Crystal, Space group, Case, Method, Remark, Result, experiment
tetragonal YGa₂Sb, No. 123, -, HSE06, -, density of states within about 0.4 eV of the Fermi level 0.315 states/eV per atom, -
ScHf2As, Cmcm, -, MS0, -, density of states within about 0.4 eV of the Fermi level 0.760 states/eV per atom, -
Mn2N, Pnnm, -, PBEsol, -, density of states within about 0.4 eV of the Fermi level 0.868 states/eV per atom; spin polarisation near the Fermi level 8.79 %; largest spin moment on one atom 1.636 μB, "Mn2N (orthorhombic, Pbcn): ordered moment = 1.6 μB (for Mn, 120 K)"
rhombohedral Ta₂NbW₃, No. 166, -, MVS, -, density of states within about 0.4 eV of the Fermi level 0.508 states/eV per atom, -
hexagonal Ni₃Sn, No. 194, -, PBEsol, -, density of states within about 0.4 eV of the Fermi level 0.809 states/eV per atom, -
tetragonal TaMo₃, No. 123, -, PBEsol, -, density of states within about 0.4 eV of the Fermi level 0.518 states/eV per atom, -
orthorhombic Co₃Ni₃Pt₂, No. 47, "m/n superlattice, m = 1, n = 1", LDA, -, density of states within about 0.4 eV of the Fermi level 1.282 states/eV per atom; spin polarisation near the Fermi level -49.88 %; largest spin moment on one atom 1.688 μB; magnetocrystalline anisotropy (positive for an easy axis) 0.286 meV/atom; magnetocrystalline anisotropy per volume (positive for an easy axis) 4.037 MJ/m³; orbital moment of the most magnetic element 0.079 μB, -
monoclinic CoNiSi₂, No. 11, "m/n superlattice, m = 2, n = 2", HSE06, -, density of states within about 0.4 eV of the Fermi level 0.135 states/eV per atom; spin polarisation near the Fermi level -11.92 %; largest spin moment on one atom 0.829 μB, -
cubic Co₂LiGe, No. 225, -, LDA, "doubtful: the average over energy may be far from the value at the Fermi level itself, and can even change the other way", density of states within about 0.4 eV of the Fermi level 0.866 states/eV per atom, -
tetragonal ordered Hf₀.₅Ti₀.₅In₀.₅Al₀.₅, No. 99, -, LDA, -, density of states within about 0.4 eV of the Fermi level 0.786 states/eV per atom, -
Nb5Mn, Cmmm, -, MS2, -, density of states within about 0.4 eV of the Fermi level 0.986 states/eV per atom, -
TaSeS, R3m, 1 + 1 superlattice, SCAN+rVV10, -, density of states within about 0.4 eV of the Fermi level 0.621 states/eV per atom, -
orthorhombic HfBiSb, No. 28, "m/n superlattice, m = 2, n = 2", r2SCAN, doubtful, density of states within about 0.4 eV of the Fermi level 0.334 states/eV per atom, -
hexagonal ordered V₂In₀.₅Ga₀.₅C, No. 187, "m/n superlattice, m = 1, n = 1", PBEsol+SOC, -, density of states within about 0.4 eV of the Fermi level 0.625 states/eV per atom, -
Mg2LiY, P4/mmm, 1 + 1 superlattice, WC, -, density of states within about 0.4 eV of the Fermi level 0.837 states/eV per atom, -
tetragonal LaAu₂Sn₂, No. 129, -, PBEsol, doubtful, density of states within about 0.4 eV of the Fermi level 0.375 states/eV per atom, -